At the r2SCAN level, an O atom (bonded to 1 In and 3 Zn; 3.88 Å from the defect) at an O vacancy (charge 0; the missing O was bonded to 1 In, 1 Ga and 1 Zn; nearest metals In at 1.6 Å, Ga at 1.6 Å, Zn at 2.7 Å, Zn at 3.1 Å and Ga at 3.4 Å) in amorphous form of InGaZnO$_{4}$ (remark: such values missed their lab check; a learned potential made the glass) shows a quadrupole coupling C_Q of ¹⁷O of -1.15 MHz and a field-gradient asymmetry η of 0.36.